First-principles data

RuIr₃Cu₂B₃ [Amm2] by r2SCAN meta-GGA (remark: metallic, and in good metals electrons carry most of the heat) -> Pugh ratio (K/G) 2.29, longitudinal speed of sound 5.48 km/s, transverse wave speed cT 2.88 km/s, average acoustic velocity 3.22 km/s, Debye temperature θD 429 K, κL,min 1.3 W m-1 K-1